DFT results

According to HSE06@PBE, Sr₂OCl₂ (Cmmm) (pressure: 6 GPa) has a theoretical band gap of 4.92 eV.
According to PBE, HfV₂N₃ (I4/mmm) has a theoretical band gap of 0.00 eV.